- orthorhombic Sr2PdPt2 (Immm): r²SCAN states at the Fermi level 0.40 per eV per atom
- NiGe2 (Cmce): r²SCAN states at the Fermi level 0.37 per eV per atom
- monoclinic Ca3Pd2Ge4 (C2/m): r²SCAN states at the Fermi level 0.42 per eV per atom
- ZrGe (Cmcm): r²SCAN states at the Fermi level 0.29 per eV per atom